HSE06-D3//r2SCAN+rVV10 gives trimethylsiloxy-functionalized α-cristobalite SiO2(101) (2.4 OSiMe3 and 2.4 OH per nm²) with adsorbed WCl5 (molecular adsorption, coverage 0.61 nm⁻²) (remark: not checked against measurements; distant slab atoms move, so it may depend on the cell's size; one of several forms of this termination) an energy of adsorption, negative when adsorption is favorable of -1.02 eV.
r2SCAN+rVV10 predicts that the reaction O-[C4H12NSi]* + Ru(EtCp)2 → O-Ru(EtCp)* + [C4H12NSi]EtCp* (Ru(EtCp)2 = bis(ethylcyclopentadienyl)ruthenium) at a full inhibitor layer of bis(dimethylamino)dimethylsilane (bound by SiMe2(NMe2)2 + H* → SiC4H12N* + C2H7N; 2.0 per nm²) on a-TiO2 slab with 4.1 surface OH per nm² (supercell area of 1.46 nm²) (remark: one patch of a glass that a learned potential made) has a Bader charge on the reacting O atom in the transition state of -1.17 e, a Bader charge on the reacting Si atom in the transition state of 2.94 e, a Bader charge on the reacting Ru atom in the transition state of 0.86 e and a Bader charge on the reacting C atom in the transition state of -0.53 e.
RPBE//rev-vdW-DF2 gives the reaction SiH(CH3)3* → Si(CH3)3* + H* on Ru(0001) (remark: it probably has a faster way to split; the saddle is mainly another motion than the bond's breaking; the reactant is unbound in this method, so this means little) an intrinsic activation energy of the surface step, from the adsorbed reactant of 0.00 eV.
rev-vdW-DF2//r2SCAN+rVV10 gives the etch step *MoO2 + *Cl → MoO2Cl(g) (the Mo is an adatom, and takes Cl from the terrace) on Mo(110) with a terrace Cl coverage of 5.4 nm⁻² (cell area 1.12 nm²) (remark: not checked against measurements; a lower path may exist) an activation energy from the initial state of 0.15 eV.
transition-state theory on r2SCAN+rVV10 gives (cyclopentadienyl)tris(dimethylamido)hafnium adsorbed on a full inhibitor layer of benzotriazole (bound by benzotriazole → C6H5N3*; 2.0 per nm²), less one molecule per cell, on clean W(110) (supercell area of 1.48 nm²) (remark: not checked against measurements; with estimated vibrations) an activation energy of non-dissociative desorption at 250 °C (Arrhenius) of 2.50 eV, a base-10 logarithm of the Arrhenius A factor for non-dissociative desorption in s⁻¹ at 250 °C of 24.0, a log10[k_des,mol (s⁻¹)] at 150 °C of -5.8, a log10[k_des,mol (s⁻¹)] at 250 °C of 0.0 and a log10[k_des,mol (s⁻¹)] at 350 °C of 3.8.
GGA-PBEsol predicts that O interstitial in an O-enriched TiN(001)/a-SiO2/TiN(001) stack (+1.7 O/nm²) (2.0 Å from the terminating plane of the electrode at interface 1, density per area 8.6×10¹³ cm⁻²) (remark: one site in one model; not checked against measurements) has a formation energy at the metal gate Fermi level, chemical potential from O2 molecules of -3.72 eV.
scalar-relativistic r2SCAN predicts that the isolated neutral Sc–Fe diatomic system (state: lowest found, energy reference: free atoms) (remark: not checked against measurements) has a pair interaction energy at an interatomic distance of 0.2 Å of 10225.3 eV, a pair interaction energy at an interatomic distance of 0.25 Å of 6319.7 eV, a pair interaction energy at an interatomic distance of 0.3 Å of 4052.5 eV, a pair interaction energy at an interatomic distance of 0.35 Å of 2712.3 eV, a pair interaction energy at an interatomic distance of 0.4 Å of 1896.4 eV and a pair interaction energy at an interatomic distance of 0.45 Å of 1379.3 eV.
scalar-relativistic ωB97M-V predicts that the isolated neutral Cr–Pd diatomic system (state: lowest found, energy reference: free atoms) (remark: not checked against measurements) has a pair interaction energy at an interatomic distance of 2 Å of -0.235 eV and a pair interaction energy at an interatomic distance of 2.2 Å of -0.797 eV.
transition-state theory on r2SCAN+rVV10 gives the reaction [C2H3O2]* + Mo(C6H6)2 → [C2H3O2]Mo(C6H6)* + C6H6 at a full inhibitor layer of acetic acid (bound by AcOH → C2H3O2* + ½ H2; 5.6 per nm²), less one molecule per cell, on clean TiN (100) facet (10 Pa gas pressure, 1.78 nm² cell) (remark: not checked against measurements; from a constrained structure, not a true saddle; its electronic state is in doubt; with estimated vibrations) a lg(k_rev/s⁻¹), T = 250 °C of -23.2.
rev-vdW-DF2 predicts that Sn 3-mer on clean Si(100) reconstructed p(2×2) with buckled dimers (most stable structure located, not reacted with the substrate) (remark: the same calculation in r2SCAN+rVV10 missed its lab check; the program warned about an electronic state) has a cohesive energy per atom of the adsorbed cluster, including its bonding to the surface, vs. free atoms (positive = bound) of 3.63 eV.
scalar-relativistic ωB97M-V gives the isolated neutral Mo–Ta diatomic system (lowest-energy electronic solution found, head-on encounter, energy as ECM) (remark: not checked against measurements) a classical turning point at 300 eV of 0.933 Å, a classical turning point at 1000 eV of 0.706 Å and a classical turning point at 3000 eV of 0.521 Å.
r2SCAN+rVV10 predicts that a Pca2_1 Hf0.5Zr0.5O2(001) ferroelectric capacitor with RuAl(110) top and bottom electrodes in short circuit (8 cation planes thick, ordered alloy, CsCl-type RuAl strained to fit the film, abrupt single-domain model, polarization counted from cubic fluorite, polarized from bottom to top, with one O moved from the film's outermost layer into the electrode at the top interface, one per 79 Å², neutral cell, planes counted from the interface that the polarization points away from) (remark: not checked against measurements) has a Fermi-level-referenced band shift from the defect at cation plane 1 of 0.00 eV, a Fermi-level-referenced band shift from the defect at cation plane 2 of -0.01 eV, a Fermi-level-referenced band shift from the defect at cation plane 3 of -0.01 eV, a Fermi-level-referenced band shift from the defect at cation plane 4 of -0.02 eV, a Fermi-level-referenced band shift from the defect at cation plane 5 of -0.03 eV and a Fermi-level-referenced band shift from the defect at cation plane 6 of -0.05 eV.
r2SCAN+rVV10 gives the reaction W(CO)5* → W(CO)4* + CO* (further dissociation; following W(CO)6 → W(CO)5* + CO*; the grafted W is bonded to three Ir of the surface) on clean Ir(111) (surface supercell of 1.02 nm²) (remark: not checked against measurements) a ΔE_rxn of -0.47 eV and a reaction energy to the product at the most stable site found of -0.63 eV.
HSE06-D3//r2SCAN+rVV10 predicts that MeCHO adsorbed on amorphous Si2N2O with 1.7 NH2, 3.4 OH and 3.4 NH per nm² (molecular adsorption, coverage 0.85 nm⁻²) (remark: not checked against measurements; one small patch, and a learned potential made the glass; the surface is metastable, as it has a lower form; at best metastable, as a reacted form is lower in r2SCAN+rVV10) has an energy of adsorption, negative when adsorption is favorable of -1.27 eV.
r2SCAN+rVV10 predicts that the etch step *RhF3 + *F → RhF4(g) (the Rh is an adatom, and takes F from the terrace) on Rh(111) with a terrace F coverage of 9.1 nm⁻² (cell area 0.99 nm²) (remark: r2SCAN+rVV10's magnetism here may be an artefact) has a ΔZPE‡ of -0.01 eV.
r2SCAN+rVV10 gives wurtzite Al0.75Sc0.25N with 16.7% Y on the cation sublattice ((0001) film, -1% biaxial strain, one Al28Sc12Y8N48 SQS, lowest-barrier unconstrained switching path found, 48 f.u.) a transition-state volume per cation of 25.14 Å3, a c/a ratio at the saddle point of 1.589 and a calculated VBM–CBM gap (at the transition state) of 3.11 eV.